DFT results

| Compound | Symmetry | Case | Method | Minimum of the magnetic-ion character at the VBM and at the CBM (DMFT, 0 if gapless or if the gap is set by a wide band) [%] |
|---|---|---|---|---|
| orthorhombic FeK2As2 | Ibam | double counting: fixed, kelvin: 600 | PBEsol+DMFT at 600 K with a fixed double counting | 0.0 |